Calculated properties

With PET-MAD-S 1.6+D3(BJ) (machine-learned potential), we obtain for tetragonal Mg3 S1 Te2 (space group I-4m2) a ΔE_f of -1.2 eV/atom.
Calculations on TiSi2C3 (space group P3m1) (+0.75% biaxial strain in the (0001) plane) with DFT (LDA) yield an E_strain of 1.849 meV atom⁻¹ and an avg. in-plane stress (+ = tension) of 3.574 GPa.
Calculations on orthorhombic Ba1 Si1 (space group Cmcm) with DFT-r2SCAN yield an average DOS within approximately ±0.2 eV of the Fermi level of 0.228 states/eV per atom, an orientationally averaged unscreened plasma frequency of 1.653 eV and a bulk resistivity × MFP, directional mean of 78.52 10⁻¹⁶ Ω m².
Calculations on ringwoodite (Mg2SiO4) ((001)-plane biaxial strain: +0.8%) with DFT-PBEsol yield a frequency of the lowest Γ-point optical mode (negative values denote imaginary frequencies) of 191.6 cm⁻¹, an orientation-averaged phonon thermal conductivity at 300 K of 27.79 W m-1 K-1, a lattice thermal conductivity perpendicular to the c axis at 300 K of 27.17 W m-1 K-1, a c-axis κ_lat at 300 K of 29.02 W m-1 K-1 and a mean phonon thermal conductivity κ_ph at 300 K, excluding phonon-isotope scattering of 28.54 W m-1 K-1. Experiment gives unstrained Mg2SiO4 (forsterite, Pnma) a thermal conductivity of 5.03 W/(m K) (293 K), a thermal conductivity of 5.13 W/(m K) (295 K) and a thermal conductivity of 3 W/(m K) (ceramic, approximate typical value).
With DFT (LDA), we obtain for cubic BaF2 a calculated smallest direct gap of 6.856 eV. In the lab, it shows a smallest direct gap of 11.0 eV (fluorite, single crystal, Γ15-Γ1 interband transition, above exciton peak, reflection spectra).
Calculations on rhombohedral C1 Ti1 W1 (space group R3m) with DFT-PBE yield a ΔE_f of -0.4 eV/atom.
Calculations on rocksalt YAs (space group Fm-3m) ((001)-plane biaxial strain: -3%) with DFT-PBEsol yield a density of 6.044 g/cc, an average nearest-neighbor distance ⟨d_NN⟩ of 2.788 angstrom, a minimum first-shell coordination distance d_min of Y of 2.788 angstrom, a maximum distance from Y to its first-shell neighbors of 2.895 angstrom and a strain component in the direction normal to (001) of 0.729 %. Measurements on unstrained YAs (cubic, Fm-3m) find a density of 5.59 g/cm³.
With DFT (LDA), we obtain for cubic ordered In0.5Al0.5 (space group Fd-3m) an average DOS within approximately ±0.2 eV of the Fermi level of 0.468 states/eV per atom.